Au2 Nb1 Zr5 in No. 115 by PET-OMat-S (machine-learned potential) -> B0 120 GPa